Q: What does r2SCAN+rVV10 with HSE06 band edges give for a Cl substitutional on S in BaTeS₃ (space group Pnma, No. 62) (growth environment most conducive to this defect, lattice site 4c (0.13, 0.25, 0.56))?
A: The E_form (EF at midgap) is 1.12 eV.

Task: estimate the r2SCAN+U result for a neutral Zn vacancy in ZnMo2O4 (space group Fd-3m) (Zn-rich).
Answer: Δμ_tot 2 μB

Q: What does r2SCAN give for a dilute vanadium substitutional on Mo in orthorhombic dimolybdenum carbide (remark: with a chemical potential of -0.08 eV for the replaced atom)?
A: The solution energy relative to the elemental solute is -0.84 eV.

Q: What does r2SCAN with HSE06 band edges give for a La substitutional on Sr in SrZrP₂O₈ (space group P-1, No. 2) (remark: further charges may be stable)?
A: The 0–0 transition energy for hole capture starting from charge state 0 is 4.71 eV, the lattice reorganization energy λ (h⁺ capture, initial q = 0) is 1.05 eV, the mean phonon energy Eph for capture of a hole by the 0 charge state is 85 meV, the lower bound on the Huang–Rhys factor S for hole capture in charge state 0 is 12.4, the classical barrier for nonradiative hole capture in charge state 0 is 3.20 eV and the emission peak energy for radiative hole capture in charge state 0 is 3.66 eV.

Task: estimate the r2SCAN with HSE06 band edges result for Pt₂PdMgO₆ (space group Cmmm, No. 65) (remark: only lower bounds).
Answer: p-type doping limit above the VBM -0.30 eV and n-type doping limit below the CBM 0.68 eV

Task: estimate the r2SCAN+rVV10 with HSE06 band edges result for the Se vacancy in stannite CdAg₂GeSe₄ (at the chemical potential limit most favorable to the defect).
Answer: E_form (EF at midgap) 1.62 eV

Q: What does r2SCAN+rVV10 with HSE06 band edges give for interstitial Hf in HfTl₂Se₃ (space group P2₁/m, No. 11) (remark: further charges may be stable)?
A: The (4+/3+) CTL above the VBM is 0.11 eV, the (4+/3+) CTL below the CBM is 0.92 eV, the (3+/2+) CTL above the VBM is 0.37 eV, the (3+/2+) CTL below the CBM is 0.65 eV, the (2+/+) CTL above the VBM is 0.91 eV and the (2+/+) CTL below the CBM is 0.12 eV.

Q: What does r2SCAN give for C14 Co₂Mg (0001) (top layer half a plane of Co, then Mg)?
A: The mean tensile surface stress (τ11 + τ22)/2 is 1.7 N/m.